VRuLa₂O₆ (No. 14) | r2SCAN+U | formation energy: -2.88 eV/atom
rhombohedral double perovskite TaBiBa₂O₆ | r2SCAN+rVV10 | formation energy: -2.84 eV/atom
CsNO3 (P63mc) | r2SCAN+rVV10 | formation energy: -1.11 eV/atom; vs expt.: CsNO3 (P31): formation enthalpy -506 kJ/mol (298 K)
ScGeBO₅ (No. 15) | r2SCAN | formation energy: -2.67 eV/atom
C15 Au₂Na | PBE | formation energy: -0.37 eV/atom
Ba₃NaN (No. 221) | r2SCAN | formation energy: -0.25 eV/atom
CoPd2F9 (C2) | r2SCAN+U | formation energy: -1.66 eV/atom
NdTaO4 (C2/c) | r2SCAN | formation energy: -3.50 eV/atom